r²SCAN + SOC gives RbAgMg2F6 (P4/mmm) a valence spin splitting of 0.00 meV, a valence spin splitting coefficient α of 0.00 eV Å, a conduction spin splitting of 0.00 meV and a conduction spin splitting coefficient α of 0.00 eV Å.